DFT results

| Compound | Space group | System | Theory | Result |
|---|---|---|---|---|
| Mn2ZrLiSe6 | P-3m1, #164 | neutral selenium vacancy (next to 3 Mn), periodic cell with 30 atoms | r2SCAN+rVV10 | density of states N(E) averaged over approximately EF ± 0.4 eV 0.282 states/eV per atom; spin polarization P close to the Fermi level 90.72 %; total spin magnetic moment of the cell 23 μB; maximum spin magnetic moment on a single atom 4.041 μB |
| D022 Al3Nb | - | bismuth replacing aluminum (site 1 of 2), 1/27 substitution | r2SCAN+SOC | density of states N(E) averaged over approximately EF ± 0.4 eV 0.217 states/eV per atom |